First-principles data

When gas-phase SnF2Cl fragmenting into SnF2 and atomic chlorine is calculated with CCSD(T)//ωB97X-D3(BJ) (remark: not checked against measurements), the bond strength (BDE, 0 K) is 1.49 eV.
When the gas-phase dissociation Cu(NHMe) → Cu + NHMe is calculated with PBE0-D3(BJ)//ωB97X-D3(BJ) (remark: not checked against measurements), the bond strength (BDE, 0 K) is 1.98 eV.
When the reaction Mn(CO)4(g) → Mn(CO)3(g) + CO(g) is calculated with PBE0-D3(BJ)//ωB97X-D3(BJ) (remark: not checked against measurements; a ground state's spin is unsure), the bond strength (BDE, 0 K) is 1.28 eV.
We ran PBE0-D3(BJ)//ωB97X-D3(BJ) on the gas-phase dissociation nPrCOOH → CH3CH2CHC(O)OH + H (parent molecule: butyric acid) (remark: not checked against measurements) and found that its bond strength (BDE, 0 K) is 3.78 eV.
When the gas-phase dissociation WOCl4(PMe3) → WOCl3(PMe3) + Cl is calculated with B2GP-PLYP-D3(BJ)//ωB97X-D3(BJ) (remark: not checked against measurements), the bond strength (BDE, 0 K) is 2.39 eV.
When the gas-phase dissociation AlMe3(PMe3) → AlMe2(PMe3) + CH3 is calculated with PBE0-D3(BJ)//ωB97X-D3(BJ) (remark: not checked against measurements), the bond strength (BDE, 0 K) is 3.40 eV.
When the gas-phase dissociation AlMe(NiPr2) → Al(NiPr2) + CH3 is calculated with ωB97M-V//ωB97X-D3(BJ) (remark: not checked against measurements), the bond strength (BDE, 0 K) is 1.51 eV.
When the reaction Co(SiH3)(CO)(g) → Co(SiH3)(g) + CO(g) is calculated with PBE0-D3(BJ)//ωB97X-D3(BJ) (remark: not checked against measurements), the bond strength (BDE, 0 K) is 1.43 eV.
We ran B2GP-PLYP-D3(BJ)//ωB97X-D3(BJ) on the gas-phase dissociation ZrCp2Cl2 → ZrCpCl2 + Cp (remark: not checked against measurements) and found that its bond strength (BDE, 0 K) is 3.99 eV.
We ran r²SCAN-D4//ωB97X-D3(BJ) on the gas-phase dissociation SiMe(SH) → SiMe + SH (remark: not checked against measurements) and found that its bond strength (BDE, 0 K) is 3.75 eV.
We ran r²SCAN-D4//ωB97X-D3(BJ) on the gas-phase dissociation Te(vinyl)Cl → Te(vinyl) + Cl (remark: not checked against measurements) and found that its bond strength (BDE, 0 K) is 2.61 eV.
We ran r²SCAN-D4//ωB97X-D3(BJ) on the reaction GeH(OH)(g) → GeH(g) + OH(g) (remark: not checked against measurements) and found that its bond strength (BDE, 0 K) is 4.22 eV.